Formula & Symmetry & Method & Calculated direct gap Eg^dir [eV] & Bandgap calculated with spin–orbit coupling (SOC) [eV] & Calculated smallest same-k valence-to-conduction gap with SOC [eV] \\
\hline
Hg₂CdSeS₂ & Cmc2₁ & HSE & 0.83 & 0.79 & 0.79 \\